oxygen on the (0001) face of rhenium subjected to +6.5% strain by PET-MAD (a learned potential) -> O adsorption energy at 1/4 ML coverage -5.26 eV, energy of adsorption of additional oxygen from 1/4 up to 1/2 monolayer coverage -4.95 eV, ΔE_ads(O, 1/2 → 1 ML) -4.10 eV, ω⊥ of adsorbed O at θ = 1/4 ML 504 cm^-1
oxygen on the (0001) face of ruthenium subjected to +1% strain by the mean of r2SCAN and BEEF-vdW -> O adsorption energy at 1/4 ML coverage -2.93 eV, energy of adsorption of additional oxygen from 1/4 up to 1/2 monolayer coverage -2.29 eV, ΔE_ads(O, 1/2 → 1 ML) -1.75 eV, work-function change Δφ at 1/4 monolayer 0.25 eV, ω⊥ of adsorbed O at θ = 1/4 ML 466 cm^-1, energy change on swapping the surface and subsurface layers under oxygen 0.00 eV per atom